According to DD-RSH-CAM, interstitial O in BaAs2O6 [C2/c] has a transition level above valence band (+2/+1) of 1.55 eV, a transition level below conduction band (+2/+1) of 5.60 eV, a transition level above valence band (+1/0) of 3.25 eV, a transition level below conduction band (+1/0) of 3.91 eV, a transition level above valence band (0/-2) of 3.92 eV and a transition level below conduction band (0/-2) of 3.23 eV.